Calculations on MnPtSe2S2 (P2/m) with LDA (remark: not the ground state; doubtful: it includes the strain energy of another functional's geometry) yield an energy of mixing from MnPtSe4 and MnPtS4 in the P2/m structure of 3.139 meV/atom.